Computed values

Compound	Symmetry	Method	Result
CdCl$_{2}$Cu$_{2}$O$_{8}$Te$_{3}$	P2/c	r²SCAN+rVV10	formation energy -1.10 eV/atom
Mn3OF8	Cc	r²SCAN+U	elastic constant (C11) 72.4 GPa; elastic constant (C12) -6.9 GPa; elastic constant (C13) 32.3 GPa; elastic constant (C22) 78.6 GPa; elastic constant (C23) 41.8 GPa; elastic constant (C33) 122 GPa
CLa$_{2}$PdRu	P4/mmm	r²SCAN	unscreened plasma energy of free electrons 4.48 eV; least unscreened plasma energy over polarisations 3.34 eV; lowest plasmon 8.28 eV; plasmonic quality −ε1/ε2 at 633 nm 0.16; sunlight absorbed by an opaque piece 46 %; daylight through a 10 nm film 31 %
Cs2Sr2BiAs	P4mm	HSE06	calculated band gap 1.53 eV